Computed values

PBEsol predicts that monoclinic CrAu5 in C2/m (remark: not the ground state) has an electronic DOS in a window of about ±0.4 eV centered on the Fermi energy of 0.478 states/eV per atom, a near-EF spin polarization of 27.61 % and a highest spin magnetic moment among all atomic sites of 3.679 μ_B. r2SCAN predicts that orthorhombic P4Se3O4 in Amm2 has an electronic DOS in a window of about ±0.4 eV centered on the Fermi energy of 0.318 states/eV per atom. PBEsol+SOC gives cubic triiron tetraselenide in Fd-3m (under 5 GPa pressure) (remark: doubtful: the run may have ended in a false, metastable or unconverged electronic or spin state) an electronic DOS in a window of about ±0.4 eV centered on the Fermi energy of 1.334 states/eV per atom, a highest spin magnetic moment among all atomic sites of 0.689 μ_B and a highest atom-resolved orbital moment mL in absolute value of 0.033 μ_B. Experiment gives Fe3Se4 (monoclinic, pseudo NiAs type, C2/m) at ambient pressure an ordered moment of 2.27 μB (powder, for Fe, 4.2 K, Fe(2) site, 4(i), neutron diffraction). PBEsol predicts that orthorhombic V3Mn6Al2Ga in Immm (remark: doubtful) has an electronic DOS in a window of about ±0.4 eV centered on the Fermi energy of 0.696 states/eV per atom, a near-EF spin polarization of -72.62 %, a shear modulus (VRH average) of 105.5 GPa, a Young's modulus (Voigt–Reuss–Hill average) of 271.2 GPa, a max. Γ phonon freq. (computed cell) of 392.7 cm^-1 and a highest spin magnetic moment among all atomic sites of 1.350 μ_B. HSE06 predicts that orthorhombic Al3InNPAs2 in Amm2 has an electronic DOS in a window of about ±0.4 eV centered on the Fermi energy of 0.097 states/eV per atom. r2SCAN predicts that monoclinic CrFeB8 in P2/m has an electronic DOS in a window of about ±0.4 eV centered on the Fermi energy of 0.178 states/eV per atom and an alloy formation enthalpy from the Pnnm parent compounds FeB4 and CrB4 of -7.010 meV/atom. r2SCAN predicts that orthorhombic La2PdIrIn4 in Amm2 has an electronic DOS in a window of about ±0.4 eV centered on the Fermi energy of 0.566 states/eV per atom, a max. Γ phonon freq. (computed cell) of 151.2 cm^-1 and an alloy formation enthalpy from the Cmcm parent compounds LaIrIn2 and LaPdIn2 of 7.241 meV/atom. HSE06 predicts that monoclinic V3Zn6Al2Ga in C2/m (under 4 GPa pressure) has an electronic DOS in a window of about ±0.4 eV centered on the Fermi energy of 0.227 states/eV per atom. MS0 predicts that hexagonal Mo6As5P in P-62m has an electronic DOS in a window of about ±0.4 eV centered on the Fermi energy of 0.409 states/eV per atom. PBEsol predicts that hexagonal ZrAuPb in P-6m2 (fixed ZrAuGa cell) has an electronic DOS in a window of about ±0.4 eV centered on the Fermi energy of 0.531 states/eV per atom and a max. Γ phonon freq. (computed cell) of 236.3 cm^-1. HSE06+D3(BJ) gives trigonal Pt4S3Se5 in P3m1 (+2% (0001) biaxial strain) an electronic DOS in a window of about ±0.4 eV centered on the Fermi energy of 0.176 states/eV per atom, a strain energy Es of 10.81 meV/atom and an average of the two in-plane principal stresses (tension taken as positive) of 4.718 GPa. SG4 gives rhombohedral CuInSiGeO6 in R3 an electronic DOS in a window of about ±0.4 eV centered on the Fermi energy of 0.645 states/eV per atom and an alloy formation enthalpy from the R3 parent compounds CuInGe2O6 and CuInSi2O6 of 6.210 meV/atom. LDA gives tetragonal LaCo2Ge2 in I4/mmm an electronic DOS in a window of about ±0.4 eV centered on the Fermi energy of 0.891 states/eV per atom. r2SCAN gives tetragonal Pt3Si in I4/mcm an electronic DOS in a window of about ±0.4 eV centered on the Fermi energy of 0.344 states/eV per atom and a max. Γ phonon freq. (computed cell) of 398.7 cm^-1. r2SCAN gives Zr3Ti6C2N in C2/m an electronic DOS in a window of about ±0.4 eV centered on the Fermi energy of 0.756 states/eV per atom, a max. Γ phonon freq. (computed cell) of 638.3 cm^-1 and an alloy formation enthalpy from the Cmmm parent compounds ZrTi2N and ZrTi2C of -2.251 meV/atom. WC gives hexagonal WV2C2Si in P6_3/mmc an electronic DOS in a window of about ±0.4 eV centered on the Fermi energy of 0.744 states/eV per atom.